First-principles data

PBEsol run on L12 LaPd3 [Pm-3m] finished: mean Fermi velocity = 7.358 10⁵ m/s
LDA (VWN) run on hcp Mg [P63/mmc] (remark: doubtful) finished: mean Fermi velocity = 9.387 10⁵ m/s
PBE run on BiInAsSb [R3m] (remark: doubtful) finished: mean Fermi velocity = 8.998 10⁵ m/s
PBE run on tetragonal AgCoCu₂ [No. 123] (remark: doubtful) finished: mean Fermi velocity = 3.196 10⁵ m/s
PBE+SOC run on cubic Ag₃Pt [No. 221] finished: mean Fermi velocity = 7.693 10⁵ m/s
PBEsol run on orthorhombic Cu₂Ni [No. 71] finished: mean Fermi velocity = 4.787 10⁵ m/s
PBEsol run on Nb2AsP [Imm2] finished: mean Fermi velocity = 3.206 10⁵ m/s
revPBE run on orthorhombic Si₂TaTi [No. 65] (remark: doubtful) finished: mean Fermi velocity = 4.441 10⁵ m/s
RPBE run on CoNiAl2 [P4/mmm] (remark: doubtful) finished: mean Fermi velocity = 3.526 10⁵ m/s
PBE run on hexagonal Ag₃Ge [No. 187] (remark: doubtful) finished: mean Fermi velocity = 11.00 10⁵ m/s
PBEsol run on CoCuAl [I4mm] finished: mean Fermi velocity = 3.775 10⁵ m/s
PBEsol run on moncheite (PtTe₂) (remark: doubtful) finished: mean Fermi velocity = 5.409 10⁵ m/s
PBE run on tetragonal ordered RuGe₀.₅Si₀.₅ [No. 123] (remark: doubtful) finished: mean Fermi velocity = 7.708 10⁵ m/s
PBE run on LiAu3 [Pm-3m] finished: mean Fermi velocity = 8.219 10⁵ m/s
PBEsol run on tetragonal CaLiMg₂ [No. 123] finished: mean Fermi velocity = 5.412 10⁵ m/s, shear modulus (Hill average) = 18.72 GPa, Young's modulus (Hill average) = 45.48 GPa, elastic constant C11 = 40.81 GPa, elastic constant C12 = 15.49 GPa, elastic constant C13 = 21.42 GPa
PBEsol run on hexagonal In [No. 194] (remark: doubtful) finished: mean Fermi velocity = 9.529 10⁵ m/s
revPBE+D3(BJ) run on AuGaS2 [R3m] (remark: doubtful) finished: mean Fermi velocity = 3.260 10⁵ m/s
PBEsol run on hexagonal AuPt [No. 187] finished: mean Fermi velocity = 7.262 10⁵ m/s
PBE run on TaSi [P63/mmc] (remark: doubtful) finished: mean Fermi velocity = 3.956 10⁵ m/s
PBE+D3(BJ) run on CrB-type SrSi [Cmcm] (remark: doubtful) finished: mean Fermi velocity = 3.767 10⁵ m/s
PBEsol run on hexagonal BiCu₂Sn [No. 187] (remark: doubtful) finished: mean Fermi velocity = 8.408 10⁵ m/s
PBE run on cubic Ag₃Pd [No. 221] finished: mean Fermi velocity = 8.937 10⁵ m/s
PBE run on ZrVMnOs [F-43m] finished: mean Fermi velocity = 3.727 10⁵ m/s
PBE run on hexagonal CuNi [No. 187] finished: mean Fermi velocity = 3.475 10⁵ m/s
r2SCAN run on hcp Y [P63/mmc] (remark: doubtful) finished: mean Fermi velocity = 2.879 10⁵ m/s
PBE run on Ti2ZnSi [Pmmm] (remark: doubtful) finished: mean Fermi velocity = 3.002 10⁵ m/s
r2SCAN run on hexagonal ordered Sn₀.₅Ge₀.₅ [No. 194] finished: mean Fermi velocity = 9.711 10⁵ m/s
PBE+D3(BJ) run on rhombohedral AsGaInN [No. 160] (remark: doubtful) finished: mean Fermi velocity = 3.713 10⁵ m/s
PBE run on delafossite CoO₂Pd [No. 166] finished: mean Fermi velocity = 4.262 10⁵ m/s
rVV10 run on trigonal Mo₂Nb [No. 164] (remark: doubtful) finished: mean Fermi velocity = 7.390 10⁵ m/s
optB88-vdW run on niccolite (AsNi) (remark: doubtful) finished: mean Fermi velocity = 5.399 10⁵ m/s
WC run on orthorhombic ordered BaGe₀.₅Si₀.₅ [No. 38] (remark: doubtful) finished: mean Fermi velocity = 2.964 10⁵ m/s